Calculated properties

1. amorphous 4:2:3 indium-gallium-zinc oxide, Zn atom (bonded to 5 O; 3.08 Å from the defect) at an O vacancy holding one H (charge -1; as H on metal; the missing O was bonded to 2 In and 1 Zn; nearest metals In at 1.7 Å, In at 2.1 Å, Zn at 2.1 Å, In at 3.4 Å and In at 3.5 Å): DFT-r2SCAN (remark: such values missed their lab check; a learned potential made the glass; metals trap two of the electrons, and in HSE06 such forms are almost never as stable as charge +1) quadrupole coupling C_Q of ⁶⁷Zn -12.5 MHz, field-gradient asymmetry η 0.79
2. amorphous In-Ga-Zn oxide (In:Ga:Zn = 1:3:6), Zn atom (bonded to 4 O; 3.72 Å from the defect) at an O vacancy holding one H (charge -1; as H on metal; the missing O was bonded to 2 Ga and 2 Zn; nearest metals Ga at 1.8 Å, Ga at 2.2 Å, Zn at 2.4 Å, Zn at 2.6 Å and Zn at 2.9 Å): HSE06 on r2SCAN geometries (remark: such values missed their lab check; a learned potential made the glass; metals trap two of the electrons, and in HSE06 such forms are almost never as stable as charge +1) quadrupole coupling C_Q of ⁶⁷Zn 18.9 MHz
3. amorphous 2:1:1 indium-gallium-zinc oxide, Zn atom (bonded to 3 O; 3.99 Å from the defect) at interstitial H (charge +1; as a hydroxyl; nearest metals Zn at 2.4 Å, Ga at 2.5 Å, In at 2.7 Å, Zn at 2.8 Å and Ga at 3.1 Å): HSE06 on r2SCAN geometries (remark: such values missed their lab check; a learned potential made the glass) quadrupole coupling C_Q of ⁶⁷Zn 53.4 MHz
4. amorphous 3:1:2 indium-gallium-zinc oxide, Zn atom (bonded to 4 O; 3.62 Å from the defect) at interstitial H (charge +1; as a hydroxyl; nearest metals Zn at 2.4 Å, In at 2.5 Å, In at 2.7 Å, Ga at 3.0 Å and In at 3.0 Å): LAK on r2SCAN geometries (remark: such values missed their lab check; a learned potential made the glass) quadrupole coupling C_Q of ⁶⁷Zn 22.1 MHz
5. amorphous In-Ga-Zn oxide (In:Ga:Zn = 2:1:2), Zn atom (bonded to 4 O; 2.38 Å from the defect) at interstitial H (charge +1; as a hydroxyl; nearest metals Zn at 2.4 Å, Zn at 2.5 Å, In at 2.8 Å, Ga at 3.0 Å and In at 3.1 Å): DFT-r2SCAN (remark: such values missed their lab check; a learned potential made the glass) quadrupole coupling C_Q of ⁶⁷Zn -19.7 MHz, field-gradient asymmetry η 0.63
6. underdense amorphous InGaZnO₄ of density 5.24 g/cm³, Zn atom (bonded to 4 O; 2.45 Å from the defect) at interstitial H (charge -1; as H on metal; nearest metals In at 1.8 Å, Zn at 2.0 Å, Zn at 2.4 Å, Zn at 2.5 Å and In at 3.2 Å): LAK on r2SCAN geometries (remark: such values missed their lab check; a learned potential made the glass; usually not the lowest form at this charge) quadrupole coupling C_Q of ⁶⁷Zn 22.3 MHz
7. Ga-Zn-O in the amorphous phase (Ga:Zn at. ratio 1:5), Zn atom (neighbours O at 1.91, 1.95 and 2.01 Å; H at 1.66 Å; nearest metal Ga at 2.76 Å; 1.5 Å from the defect) at an O vacancy holding one H (charge +1; as H on metal; the missing O was bonded to 1 Ga and 3 Zn; nearest metals Zn at 1.5 Å, Zn at 2.1 Å, Zn at 2.1 Å, Ga at 2.4 Å and Zn at 3.4 Å): DFT-r2SCAN (remark: such values missed their lab check; a learned potential made the glass) quadrupole coupling C_Q of ⁶⁷Zn 15.9 MHz, field-gradient asymmetry η 0.80
8. amorphous 1:2:1 indium-gallium-zinc oxide, Zn atom (bonded to 4 O; 3.49 Å from the defect) at interstitial H (charge +1; as a hydroxyl; nearest metals Ga at 2.4 Å, Ga at 2.4 Å, Ga at 2.7 Å, Ga at 2.8 Å and Ga at 3.2 Å): LAK on r2SCAN geometries (remark: such values missed their lab check; a learned potential made the glass; includes a lasting rearrangement of the glass) quadrupole coupling C_Q of ⁶⁷Zn 27.9 MHz
9. amorphous 3:1:1 indium-gallium-zinc oxide, Zn atom (neighbours O at 1.94, 2.00 and 2.00 Å; H at 1.93 Å; nearest metal In at 3.09 Å; 1.93 Å from the defect) at an O vacancy holding one H (charge +1; as H on metal; the missing O was bonded to 2 In and 2 Zn; nearest metals Zn at 2.0 Å, In at 2.1 Å, In at 2.4 Å, Zn at 2.6 Å and Zn at 3.1 Å): DFT-r2SCAN (remark: such values missed their lab check; a learned potential made the glass) quadrupole coupling C_Q of ⁶⁷Zn 31.2 MHz, field-gradient asymmetry η 0.79
10. In-Zn-O in the amorphous phase (In:Zn at. ratio 1:5), Zn atom (bonded to 4 O; 2.51 Å from the defect) at interstitial H (charge -1; as a hydroxyl; nearest metals Zn at 2.4 Å, Zn at 2.5 Å, Zn at 2.5 Å, Zn at 2.5 Å and Zn at 2.6 Å): HSE06 on r2SCAN geometries (remark: such values missed their lab check; a learned potential made the glass; it may ionize in a larger cell; metals trap two of the electrons, and in HSE06 such forms are almost never as stable as charge +1) quadrupole coupling C_Q of ⁶⁷Zn -23.5 MHz
11. In-Zn-O in the amorphous phase (In:Zn at. ratio 1:3), Zn atom (bonded to 4 O; 2.99 Å from the defect) at interstitial H (charge -1; as H on metal; nearest metals Zn at 1.7 Å, Zn at 1.8 Å, In at 2.7 Å, Zn at 2.7 Å and Zn at 2.9 Å): DFT-r2SCAN (remark: such values missed their lab check; a learned potential made the glass; usually not the lowest form at this charge) quadrupole coupling C_Q of ⁶⁷Zn -18.7 MHz, field-gradient asymmetry η 0.43
12. amorphous 1:3:2 indium-gallium-zinc oxide, Zn atom (bonded to 4 O; 2.66 Å from the defect) at interstitial H (charge +1; as a hydroxyl; nearest metals Ga at 2.3 Å, Zn at 2.7 Å, In at 2.7 Å, Ga at 2.9 Å and In at 2.9 Å): DFT-r2SCAN (remark: such values missed their lab check; a learned potential made the glass) quadrupole coupling C_Q of ⁶⁷Zn -20.3 MHz, field-gradient asymmetry η 0.16
13. amorphous 5:1:6 indium-gallium-zinc oxide, Zn atom (bonded to 4 O at 1.90 to 2.03 Å), defect-free, quenched sample 3: DFT-r2SCAN (remark: such values missed their lab check; a learned potential made the glass) quadrupole coupling C_Q of ⁶⁷Zn -19.2 MHz, field-gradient asymmetry η 0.69
14. amorphous 1:1:2 indium-gallium-zinc oxide, Zn atom (bonded to 3 O and 1 H; to 4 O without the defect; 1.84 Å from the defect) at an O vacancy holding two H (charge 0; as two H on metals; the missing O was bonded to 2 In and 2 Zn; nearest metals Zn at 2.1 Å, Zn at 2.2 Å, In at 2.2 Å, In at 2.5 Å and Zn at 3.5 Å): DFT-r2SCAN (remark: such values missed their lab check; a learned potential made the glass) quadrupole coupling C_Q of ⁶⁷Zn 35.2 MHz, field-gradient asymmetry η 0.77
15. amorphous 1:1:4 indium-gallium-zinc oxide, Zn atom (bonded to 5 O; 3.85 Å from the defect) at interstitial H (charge +1; as a hydroxyl; nearest metals Ga at 2.5 Å, Zn at 2.5 Å, Zn at 2.6 Å, Zn at 2.7 Å and In at 2.8 Å): DFT-r2SCAN (remark: such values missed their lab check; a learned potential made the glass) quadrupole coupling C_Q of ⁶⁷Zn 29.4 MHz, field-gradient asymmetry η 0.83
16. Ga-Zn-O in the amorphous phase (Ga:Zn at. ratio 1:1), Zn atom (bonded to 3 O; to 4 O without the defect; 2.58 Å from the defect) at an O vacancy holding two H (charge +2; as one H on metal and a hydroxyl; the missing O was bonded to 2 Ga and 2 Zn; nearest metals Ga at 1.8 Å, Zn at 2.6 Å, Zn at 2.9 Å, Ga at 3.0 Å and Zn at 3.1 Å): DFT-r2SCAN (remark: such values missed their lab check; a learned potential made the glass) quadrupole coupling C_Q of ⁶⁷Zn 51.4 MHz, field-gradient asymmetry η 0.15
17. amorphous In-Ga-Zn oxide (In:Ga:Zn = 2:1:3), Zn atom (bonded to 4 O; 3.47 Å from the defect) at an O vacancy holding one H (charge +1; as H on metal; the missing O was bonded to 2 In and 1 Zn; nearest metals Zn at 1.8 Å, In at 2.0 Å, In at 2.3 Å, In at 3.3 Å and Zn at 3.5 Å): LAK on r2SCAN geometries (remark: such values missed their lab check; a learned potential made the glass) quadrupole coupling C_Q of ⁶⁷Zn -15.5 MHz
18. In-Zn-O in the amorphous phase (In:Zn at. ratio 2:1), Zn atom (bonded to 4 O; 3.73 Å from the defect) at an O vacancy holding one H (charge -1; as H on metal; the missing O was bonded to 3 In; nearest metals In at 2.0 Å, In at 2.0 Å, In at 2.2 Å, In at 3.3 Å and In at 3.8 Å): HSE06 on r2SCAN geometries (remark: such values missed their lab check; a learned potential made the glass; the structure isn't a minimum in HSE06; it may ionize in a larger cell; metals trap two of the electrons, and in HSE06 such forms are almost never as stable as charge +1; includes a lasting rearrangement of the glass) quadrupole coupling C_Q of ⁶⁷Zn 28.1 MHz
19. In-Zn-O in the amorphous phase (In:Zn at. ratio 1:1), Zn atom (bonded to 4 O; 3.26 Å from the defect) at an O vacancy (charge +2; the missing O was bonded to 2 In and 1 Zn; nearest metals In at 2.0 Å, In at 2.1 Å, Zn at 2.8 Å, Zn at 3.3 Å and Zn at 3.5 Å): HSE06 on r2SCAN geometries (remark: such values missed their lab check; a learned potential made the glass; the sign means little, as η is near 1) quadrupole coupling C_Q of ⁶⁷Zn -18.3 MHz
20. amorphous Ga-Zn oxide (Ga:Zn = 1:2), Zn atom (bonded to 4 O; 2.63 Å from the defect) at an O vacancy holding two H (charge +2; as one H on metal and a hydroxyl; the missing O was bonded to 1 Ga and 3 Zn; nearest metals Ga at 1.9 Å, Zn at 1.9 Å, Zn at 2.1 Å, Zn at 2.8 Å and Zn at 3.3 Å): HSE06 on r2SCAN geometries (remark: such values missed their lab check; a learned potential made the glass) quadrupole coupling C_Q of ⁶⁷Zn 13.6 MHz